- AlInGa4P4Sb2 (C2): r2SCAN effective mass of electrons 0.13 mₑ
- Rb2KNaPt2C4 (Cm): r2SCAN effective mass of electrons 0.26 mₑ
- In3GaSe2S2 (No. 160): rev-vdW-DF2 effective mass of electrons 0.10 mₑ
- NaAg3Cl3Br (P4/mmm): AM05 effective mass of electrons 0.26 mₑ